First-principles data

Formula, System, Functional, Remark, Isotropic ²⁹Si hyperfine coupling a [MHz], Axial ²⁹Si hyperfine coupling b (A∥ = a + 2b) [MHz]
Si (silicon), "Pd at a substitutional site, charge +1, spin 1/2, about C3v symmetry, nucleus: Si with 3 Si at 2.34 Å and 1 Pd at 2.40 Å, with the most spin", PBEsol on HSE06 geometries, the isotropic part lacks core polarization, -64.7, -27.6